Simulation summary

single Cu adatom on the fcc Cu (210) surface, without surface reconstruction
functional: r2SCAN + transition-state theory with r2SCAN vibrations
remark: this method missed its lab check; this ideal face wouldn't be stable in equilibrium
log10 of the defect's own diffusion coefficient in cm²/s at 300 °C (along [001]): -7.9

Si(100)-(2×1), with one NH2 and one H on each dimer, and every NH2 on the same side of the row, reaction N-H* + InMe3 → N-InMe2* + CH4 (first ligand exchange), 1.18 nm² cell
functional: transition-state theory on HSE06-D3(BJ)//r2SCAN+rVV10
remark: r2SCAN+rVV10 missed its lab check on barriers
log10 of the rate constant of crossing the barrier in s⁻¹ (from the adsorbed state, 100 °C): -0.2
log10 of the rate constant of crossing the barrier in s⁻¹ (from the adsorbed state, 200 °C): 2.5
log10 of the rate constant of crossing the barrier in s⁻¹ (from the adsorbed state, 300 °C): 4.3
log10 of the rate constant of crossing the barrier in s⁻¹ (from the adsorbed state, 400 °C): 5.6

amorphous Al2O3 with 7.2×10¹⁴ OH/cm², reaction [C5H7O2]* + Mo(cht)(CO)3 → [C5H7O2]Mo(cht)(CO)2* + CO (Mo(cht)(CO)3 = tricarbonyl(cycloheptatriene)molybdenum) at a full inhibitor layer of acetylacetone (enol) (bound by Hacac + OH* → C5H7O2* + H2O; 3.6 per nm²), 1.11 nm² slab cell, gas phase at 10 Pa
functional: transition-state theory on rev-vdW-DF2//r2SCAN+rVV10
remark: not checked against measurements; an unconfirmed saddle; one patch of a glass that a learned potential made; the slab has a lower form; with estimated vibrations
Arrhenius activation energy of the reaction from the adsorbed state (250 °C): 1.68 eV
log10 of the rate constant of the reaction from the adsorbed state in s⁻¹ (250 °C): -4.4
log10 of the reverse rate constant in s⁻¹ (250 °C): 10.3
log10 of the reaction probability per collision (250 °C): -18.0

α-cristobalite SiO2(101) with 4.9 Q³ silanols/nm², N atom (in C6H18HfN3; bonded to 2 H and Hf; accepting an H bond from O) of the adsorbed product of the step O-Hf(NEtMe)3* + NH3 → O-Hf(NH2)(NEtMe)2* + HNEtMe (earlier: Hf(NEtMe)4 binds at O-H and loses NEtMe as HNEtMe), at a coverage of 0.61/nm²
functional: HSE06 ΔSCF on r2SCAN+rVV10 geometries
remark: its lab check passed, but had no case like this; the product may have lower forms
core-level N 1s binding energy (from the vacuum level of the adsorbate-free surface, calibrated to one measured line): 403.47 eV

bare TiN(100), reaction [C5H7O2]* + Ru(EtCp)(dmpd) → dmpd* + [C5H7O2]Ru(EtCp)* (Ru(EtCp)(dmpd) = (2,4-dimethylpentadienyl)(ethylcyclopentadienyl)ruthenium) at a full inhibitor layer of acetylacetone (enol) (bound by Hacac → C5H7O2* + ½ H2; 3.4 per nm²), 1.78 nm² cell
functional: rev-vdW-DF2//r2SCAN+rVV10
remark: not checked against measurements; from a constrained structure, not a true saddle
transition-state energy (relative to the separated reactants): 6.26 eV

isolated system of one neutral neon atom and one neutral zirconium atom, lowest-lying state found, central collision (b = 0), energy in the centre-of-mass frame
functional: scalar-relativistic CCSD(T)
remark: not checked against measurements; less sure, as one determinant describes the pair poorly
distance of closest approach (at 100 eV): 0.904 Å

monoclinic HfO2 [P21/c], Zr on Hf's site next to a vacancy of O, on the O site with 4 Hf neighbours at a mean 2.20 Å, net spin 1 μB at charge -1 and 0 μB at charge -2
functional: HISS
remark: the spin is unsure; the host also self-traps holes; such values missed their lab check
vertical emission energy if radiative (hole capture at charge -2): 5.61 eV

amorphous In-Ga oxide (In:Ga = 1:5), O atom (bonded to 1 In and 2 Ga; 2.30 Å from the defect) at an O vacancy holding two H (charge +2; as one H on metal and a hydroxyl; the missing O was bonded to 3 Ga; nearest metals Ga at 2.0 Å, Ga at 2.2 Å, Ga at 2.6 Å, Ga at 3.2 Å and Ga at 3.4 Å)
functional: HSE06 on r2SCAN geometries
remark: such values missed their lab check; a learned potential made the glass
quadrupole coupling C_Q of ¹⁷O: 6.28 MHz

reduced-density amorphous InGaZnO4 (ρ = 5.53 g cm⁻³), Zn atom (neighbours O at 1.99, 1.99 and 2.03 Å; H at 1.76 Å; nearest metal Ga at 2.89 Å; 1.76 Å from the defect) at an O vacancy holding one H (charge +1; as H on metal; the missing O was bonded to 3 In and 1 Zn; nearest metals In at 1.8 Å, In at 2.5 Å, In at 2.8 Å, In at 2.9 Å and Zn at 3.0 Å)
functional: LAK on r2SCAN geometries
remark: such values missed their lab check; a learned potential made the glass
quadrupole coupling C_Q of ⁶⁷Zn: 27.3 MHz
field-gradient asymmetry η: 0.49

the gas-phase ion-pair formation e⁻ + SeH(SiH3) → SeH⁻ + SiH3⁺ + e⁻
functional: PBE0-D3(BJ)//ωB97X-D3(BJ)
remark: not checked against measurements
thermochemical threshold energy at 0 K: 9.31 eV

the reaction SiHF3* → SiF3* + H* on Si-terminated CoSi2(111)
functional: rev-vdW-DF2
remark: not checked against measurements
reaction energy (each species adsorbed separately): -0.97 eV

non-crystalline In–Ga–Zn oxide with [In]:[Ga]:[Zn] = 4:1:1, Zn atom (bonded to 4 O; 3.04 Å from the defect) at an O vacancy (charge +2; the missing O was bonded to 3 In and 1 Ga; nearest metals In at 2.2 Å, Ga at 2.2 Å, In at 2.4 Å, In at 2.7 Å and Zn at 3.0 Å)
functional: r²SCAN
remark: such values missed their lab check; a learned potential made the glass; includes a lasting rearrangement of the glass
quadrupole coupling C_Q of ⁶⁷Zn: 26.2 MHz
field-gradient asymmetry η: 0.89

amorphous In-Ga oxide (In:Ga = 1:1), In atom (bonded to 6 O; 3.08 Å from the defect) at interstitial H (charge +1; as a hydroxyl; nearest metals Ga at 2.4 Å, In at 2.7 Å, Ga at 3.0 Å, Ga at 3.0 Å and In at 3.1 Å)
functional: LAK on r2SCAN geometries
remark: such values missed their lab check, which had only other elements; a learned potential made the glass
quadrupole coupling C_Q of ¹¹⁵In: 172 MHz

Dy2O3 [Ia-3], In on Dy's site, on the 8a site with 6 O neighbours at a mean 2.28 Å
functional: r²SCAN
distance from the In atom to its nearest neighbour, O (charge 0): 2.23 Å
displacement of the In atom from the lattice site (charge 0): 0.00 Å
distance from the In atom to its nearest neighbour, O (charge -2): 2.57 Å
displacement of the In atom from the lattice site (charge -2): 0.33 Å

zinc-blende InSb [F-43m], Te on Sb's site, in the growth that favours it most, with chemical potentials relative to the elements of -0.88 eV for Te and -0.41 eV for Sb
functional: r2SCAN+rVV10 with HSE06 band edges + a hydrogenic model with r2SCAN's band mass
remark: an unsure finite-size correction; not checked against measurements
formation energy with Fermi level at valence band top (charge 0): 0.11 eV

dissociation of adsorbed Hf(NH)I2 into adsorbed Hf(NH)I and I on the Hf/N-terminated HfN(100) surface
functional: rev-vdW-DF2
remark: the program warned about an electronic state
Hf-I distance in the transition state (breaking bond): 3.60 Å
magnitude of the transition state's imaginary frequency (rigid slab): 27 cm-1
net Bader charge on the adsorbate in the transition state: -0.96 e
zero-point correction to the forward barrier: -0.01 eV